Simulation summary

With r2SCAN, we obtain for ordered Sn₀.₂₅Ge₀.₇₅ (space group Imm2) an enthalpy of formation of 0.08 eV per atom.

With PBEsol, we obtain for La2SnN (space group R-3m) a N(E) within ~0.2 eV of EF of 0.426 states/eV per atom, a Fermi velocity averaged over the Fermi surface of 4.662 10⁵ m/s, a shear modulus (VRH average) of 32.08 GPa, a Young's modulus (Voigt–Reuss–Hill average) of 84.32 GPa, an elastic tensor component C11 of 113.9 GPa and an elastic tensor component C12 of 40.53 GPa.

With SevenNet-0 (machine-learned potential), we obtain for Ir₃CuAl₄ (space group P4/mmm) a shear modulus (VRH average) of 27.68 GPa, a Young's modulus (Voigt–Reuss–Hill average) of 79.00 GPa, an elastic tensor component C11 of 209.2 GPa, an elastic tensor component C12 of 181.0 GPa, an elastic tensor component C13 of 166.0 GPa and an elastic tensor component C33 of 190.9 GPa.

Calculations on PbSnSSe (space group R3m) (+0.8% uniaxial strain parallel to [1-100]) with LDA yield an energy difference ΔE with respect to the unstrained lattice of 0.304 meV atom⁻¹ and a stress along the uniaxial loading direction (positive for tension) of 0.496 GPa.

Calculations on ordered Zr₀.₇₅Ti₀.₂₅ (space group Pm-3m) with PBEsol yield a crystal density of 6.396 g cm⁻³, an average nearest-neighbor distance of 3.090 angstrom, a unit cell dimension a of 4.370 angstrom, a Zr–neighbour distance averaged over the 12 closest atoms of 3.090 angstrom and a Ti–neighbour distance averaged over the 12 closest atoms of 3.090 angstrom.

Calculations on CaCuF4 (space group P21/c) with PBEsol yield an enthalpy of formation of -2.68 eV per atom.

With rVV10, we obtain for BiRhI₆ (space group C2) (under uniaxial strain of -2.25% in the [100] direction, other dimensions fixed) a theoretical energy band gap of 0.83 eV.

With MACE-MPA-0 (machine-learned potential), we obtain for NbVSi (space group P4/nmm) an elastic tensor component C44 of 92.19 GPa and a Voigt-Reuss-Hill Poisson ratio ν_VRH of 0.297.

With PBEsol, we obtain for Cu₂PbO₂ (space group C2/c) a lowest optical phonon frequency at Γ (imaginary shown as negative) of 28.55 1/cm.

With HSE06, we obtain for ordered TaAs₀.₅P₀.₅ (space group Pmc2₁) an atomic volume of 16.8 Å³/atom.

With PBEsol, we obtain for BaSrW₂O₈ (space group I-4) an εs of 9.5.

With r2SCAN, we obtain for Cs₂Mg₂Au₂Se₃S (space group Cm) an atomic volume of 29.5 Å³/atom.

With GLLB-SC, we obtain for ordered Mg₀.₅Cd₀.₅Te (space group P-4m2) (at p = 0.5 GPa) a theoretical energy band gap of 2.66 eV.

With r2SCAN, we obtain for LiMgAs (space group F-43m) an enthalpy of formation of -0.91 eV per atom.

With r2SCAN, we obtain for tantala (space group Pmmn) (-2% equibiaxial strain in (001)) a distance from O to its farthest first-shell neighbor of 2.165 angstrom and a strain perpendicular to the (001) plane of 1.418 %.

Calculations on BaMgAgGe₂ (space group I-4m2) with PBEsol yield a lowest optical phonon frequency at Γ (imaginary shown as negative) of 72.14 1/cm, a phonon-limited basal-plane resistivity at room temperature of 17.20 micro-ohm cm, a c-axis resistivity due to electron-phonon scattering at room temperature of 20.40 micro-ohm cm, an electron-phonon coupling strength λ of 0.263 and a mean free path of electrons at room temperature of 12.68 nm.

With PET-OMat-S (machine-learned potential), we obtain for In₂Al₂PSb₃ (space group R3m) an elastic tensor component C44 of 20.61 GPa, a Voigt-Reuss-Hill Poisson ratio ν_VRH of 0.290, a Vickers hardness HV from an empirical formula of 3.351 GPa, a longitudinal wave speed cL in a polycrystal of 4.035 km/s, a transverse sound velocity vt of the polycrystalline aggregate of 2.195 km/s and a ΘD (elastic) of 233.0 K.

Calculations on FeAu₃ (space group I4/mmm) with PBEsol yield a theoretical energy band gap of 0.00 eV.

Calculations on Be₃ZnSeTe₃ (space group Pm) (+2% equibiaxial strain in (100)) with HISS+SOC yield an atomic volume of 23.1 Å³/atom.

Calculations on Pb₄SnS₃Se₂ (space group Imm2) (-2% equibiaxial strain in (100)) with SevenNet-l3i5 (machine-learned potential) (remark: without LO-TO splitting) yield a highest-frequency Γ mode without LO–TO splitting of 206 1/cm.

Calculations on YNi4Ge (space group Cmmm) with PBEsol yield a N(E) within ~0.4 eV of EF of 0.675 states/eV per atom and a frequency of the highest optical mode at Γ in the computed cell of 321.1 1/cm.

With SevenNet-l3i5 (machine-learned potential), we obtain for BaCdPt2Al (space group I-4m2) (remark: without LO-TO splitting) a highest-frequency Γ mode without LO–TO splitting of 207 1/cm.

Calculations on Mg₃CdHgSeTe₄ (space group Cm) with HSE06 yield an atomic volume of 32.9 Å³/atom.

Calculations on Be₄Zn₄S₅Se₃ (space group P3m1) with PBEsol yield an elastic tensor component C13 of 43.75 GPa, an elastic tensor component C33 of 166.7 GPa, an elastic tensor component C44 of 36.05 GPa, a Voigt-Reuss-Hill Poisson ratio ν_VRH of 0.278, a longitudinal wave speed cL in a polycrystal of 5.771 km/s and a transverse sound velocity vt of the polycrystalline aggregate of 3.199 km/s.

Calculations on V2NbMoC3 (space group R3m) with r2SCAN+D3(BJ)+SOC yield a N(E) within ~0.2 eV of EF of 0.520 states/eV per atom.

With HSEsol, we obtain for SrCaZnGa (space group F-43m) (cell parameters taken from SrCaMgGa) a theoretical energy band gap of 0.00 eV.

Calculations on SnSi₂Ge₃ (space group P3m1) (-1.5% equibiaxial strain in (0001)) with GFN1-xTB (tight binding) yield an atomic volume of 24.0 Å³/atom.

With HISS, we obtain for ZrTaRu2 (space group Fm-3m) a N(E) within ~0.2 eV of EF of 0.422 states/eV per atom, a Fermi velocity averaged over the Fermi surface of 5.099 10⁵ m/s, a shear modulus (VRH average) of 110.1 GPa, a Young's modulus (Voigt–Reuss–Hill average) of 288.1 GPa, an elastic tensor component C11 of 412.7 GPa and an elastic tensor component C12 of 169.0 GPa.

Calculations on B2 IrAl (space group Pm-3m) (+1.5% equibiaxial strain in (110)) with PBEsol yield a lowest optical phonon frequency at Γ (imaginary shown as negative) of 257.8 1/cm.

With SG4, we obtain for Cu₂CdGeSeTe₃ (space group Cm) (-1.5% equibiaxial strain in (001)) a N(E) within ~0.2 eV of EF of 0.050 states/eV per atom, an energy difference ΔE with respect to the unstrained lattice of 2.356 meV atom⁻¹ and an average in-plane stress (σxx + σyy)/2 (tensile > 0) of -0.921 GPa.

With PBEsol, we obtain for MgZn2S3 (space group P31m) an enthalpy of formation of -1.02 eV per atom.

Calculations on BaSrLuAsO₆ (space group F-43m) with AM05 yield an enthalpy of formation of -2.64 eV per atom.